With r2SCAN, we obtain for PdMn$_{2}$Cr (Fm$\bar{3}$m) a magnetic moment of 1.21 μB per atom.
Calculations on GeSe$_{2}$S (Pna2$_{1}$) with r2SCAN yield a density of 3.99 g/cm3, a decomposition energy ΔE$_{d}$ (compound minus competing phases) of 29 meV atom⁻¹ and a cohesive energy (E$_{coh}$) of 3.21 eV atom⁻¹.
Calculations on BaIr2O6 (P4/m) with r2SCAN yield a largest atomic magnetic moment of 0.44 μB, a magnetic polarization J of 0.00 T, a magnitude of the spin polarisation P at the Fermi energy of 0.00 % and an E(lowest non-FM order) − E(FM) of -10 meV per magnetic atom.
With r²SCAN+U, we obtain for V$_{2}$HfO$_{5}$ (Cmcm) a magnetic moment of 0.00 μB per atom.